Computed values

crystal; symmetry; case; functional; result
ordered Ta0.5Nb0.5PtPd4; #12; +3% uniaxial strain parallel to [100]; HSE06; "electronic DOS in a window of about ±0.4 eV centered on the Fermi energy 0.413 states/eV per atom; strain energy 7.415 meV/atom; uniaxial stress σ (positive in tension) 4.993 GPa"
4Hb-tantalum disulfide; -; -1.5% isotropic strain within the (11-20) plane; HSE03; electronic DOS in a window of about ±0.4 eV centered on the Fermi energy 0.449 states/eV per atom
Ag3Cd2BiO6; #12; -3% biaxial (010) strain at constant perpendicular cell length; AM05; electronic DOS in a window of about ±0.4 eV centered on the Fermi energy 0.204 states/eV per atom
HfZrCrN3; #5; -; HSE06; "electronic DOS in a window of about ±0.4 eV centered on the Fermi energy 0.197 states/eV per atom; spin polarization near the Fermi level -4.25 %; largest single-site spin moment (m_max) 2.963 μB"
BaRh2Cd; #166; -; LDA; electronic DOS in a window of about ±0.4 eV centered on the Fermi energy 0.884 states/eV per atom
BaTaO3; #65; constrained to the SrTaO3 lattice; GAM; electronic DOS in a window of about ±0.4 eV centered on the Fermi energy 0.245 states/eV per atom
Zr4Te3Se; I4mm; -; r²SCAN; "electronic DOS in a window of about ±0.4 eV centered on the Fermi energy 0.571 states/eV per atom; maximum zone-centre phonon frequency ω_max of the modelled cell 214.6 cm⁻¹; E_mix (ref. ZrSe and ZrTe, both P4/nmm) 13.74 meV/atom"
Cr3Mo2WB6; C2; -; HSE06; electronic DOS in a window of about ±0.4 eV centered on the Fermi energy 0.367 states/eV per atom